Calculations on the etch step (*O)2SiF2 + MeOH(g) → (*O)SiF2(OCH3) + *OH (MeOH breaking the Si-O back bond; once the site has reacted with 1 HF) on α-cristobalite SiO2(101) with 4.9 single silanols per nm² (1.63 nm² cell) with rev-vdW-DF2//r²SCAN+rVV10 (remark: not checked against measurements) yield a pre-reaction adsorption energy (negative = favorable) of -0.77 eV, a ΔE (separated reactants → product) of -0.03 eV and a reaction energy E_rxn of product formation at the best site located, referenced to infinitely separated reactants of -0.26 eV.